DFT results

Compound  Symmetry  Case  Theory  Remark  Result
ThCuPO  No. 129  -  hybrid DFT (HSE06)  -  formation energy -2.1 eV per atom
Ga2TeSe2  I41md  -  hybrid DFT (HSE06)  -  calculated Eg 2.5 eV
MoCrC2  No. 187  -  PBEsol, Reuss's bound at 300 K  -  BR (300 K, PBEsol) 351 GPa
Na2PtH2  No. 71  -  DFT (r2SCAN)  -  magnetization M 0.0 μB per atom
NaBi2InO6  R3  temperature: 300  DFT (r2SCAN)  -  maximum directional lattice thermal conductivity at 300 K from the Boltzmann transport equation with r2SCAN 2.60 W m⁻¹ K⁻¹; isotope-pure κph at T = 300 K, averaged over directions (BTE, r2SCAN) 2.47 W m⁻¹ K⁻¹; four-phonon scattering fraction for heat-carrying modes at 300 K from the Boltzmann transport equation with r2SCAN 7 %; mean free path above which phonons carry half of the heat at 300 K (Boltzmann transport, r²SCAN) 52.6 nm
MoO(SeO3)2  No. 1  -  r2SCAN+rVV10  -  formation energy -1.2 eV per atom
Hf2BeSi  No. 38  -  DFT-PBEsol  -  magnetization M 0.0 μB per atom
NaLu(SeO4)2  C2/m  -  hybrid DFT (HSE06)  without LO-TO splitting  highest Γ-point phonon frequency 1014 1/cm
KB2F7  No. 5  -  hybrid DFT (HSE06)  -  calculated minimum direct band gap 10.94 eV
SrP2O6  No. 14  -  r2SCAN+rVV10  without LO-TO splitting  highest Γ-point phonon frequency 1268 1/cm
Rb2KGe3Cl9  P21/m  -  r2SCAN+rVV10  -  density 2.86 g/cm^3; energy above the convex hull of competing phases 0 meV atom⁻¹; atomization energy per atom 3.33 eV per atom
LuRuB2  Pnma  wavelength: 633, thickness: 10  r2SCAN, for the best-conducting or the mean polarisation  -  lowest plasmon energy (best-conducting or mean polarization) 20.78 eV